Formula; Symmetry; System; Functional; Remark; Substitution energy E_sub [eV]
PbSnSe2 (lead tin selenide); No. 2; point defect As_Se (next to 2 Pb and 4 Sn), 1 of 12 replaced; r²SCAN; doubtful: it includes the strain energy of another functional's geometry; 0.98
1T-TiTe2; -; point defect Sc_Ti, 1 of 9 replaced; MACE-MPA-0 (machine-learned potential); doubtful: it includes the strain energy of another functional's geometry; -0.66
Ru2Al3; I4/mmm; Ti substituting for Al (next to 6 Al and 8 Ru), 1 in 15; r²SCAN; doubtful: it includes the strain energy of another functional's geometry; -0.45
ScCu2InO4 (scandium copper indium oxide); No. 12; point defect Ni_Cu (site 2 of 3), 1 of 8 replaced; r2SCAN+rVV10; -; 0.63
Hg2ZnSTe2; No. 119; point defect Cl_S, 1 of 5 replaced; PET-OMat-S (machine-learned potential); -; -0.83
intermetallic Nb2Fe; No. 140; point defect Co_Fe, 1 of 8 replaced; MS-PBEl; doubtful: it includes the strain energy of another functional's geometry; -0.48
MgAu5Al; P4/mmm; Cu substituting for Au (12-fold site), 1 in 20; HSE; -; 0.29
KAsS3; No. 1; point defect Se_S (2-fold site), 1 of 18 replaced; GGA-PBEsol; -; 0.15
Zr3InC (zirconium indium carbide); No. 63; point defect Sn_In, 1 of 6 replaced; r2SCAN+SOC; -; -0.61
melilite-type Sr2CuSi2O7; -; point defect In_Cu, 1 of 4 replaced; r²SCAN; -; -1.90
LaCuS2; P21/c; Se substituting for S (3-fold site), 1 in 16; PET-OMat-S (machine-learned potential); -; 0.23
AgInSe2 (silver indium selenide); No. 166; point defect Sr_In, 1 of 7 replaced; BEEF-vdW; doubtful: it includes the strain energy of another functional's geometry; -2.67